[r²SCAN] KLaSSe (R3m), (11-20) surface, 4.3 Å film: CBM depth below vacuum = 1.70 eV
[HSE12] TlCdCrCl6 (P312, No. 149): total magnetic moment per atom = 0.33 Bohr magnetons per atom
[PBEsol] Fe4Pt5Ni (P4/mmm), Mn substituting for Pt (site 3 of 3), 20% Mn (remark: doubtful): DOS within ~0.4 eV of EF = 1.096 states/eV per atom, spin polarization around the Fermi energy = -12.67 %, cell spin magnetic moment = 10.1 μ_B, highest spin magnetic moment among all atomic sites = 2.839 μ_B
[r²SCAN+rVV10] Ti2NbRu6Al3 (C2/m), neutral Ru vacancy (next to 4 Al, 2 Nb and 2 Ti), 24-atom cell: DOS within ~0.4 eV of EF = 0.616 states/eV per atom
[MS2] Fe6SiGe (P4/mmm): highest spin magnetic moment among all atomic sites = 2.531 μ_B
[PBEsol] LuCuIn (P31m), Ca substituting for Lu, 1 in 9: substitutional energy = 0.43 eV
[PBEsol] NbMnPd14 (P4/mmm, No. 123), neutral Pd vacancy (VPd) (site 3 of 5), 32-site supercell: DOS within ~0.4 eV of EF = 1.058 states/eV per atom, spin polarization around the Fermi energy = -0.61 %, cell spin magnetic moment = 9.108 μ_B, highest spin magnetic moment among all atomic sites = 3.888 μ_B
[SCAN+rVV10] La3N2S (P-3m1, No. 164), neutral S vacancy (VS), 24-site supercell: DOS within ~0.4 eV of EF = 0.370 states/eV per atom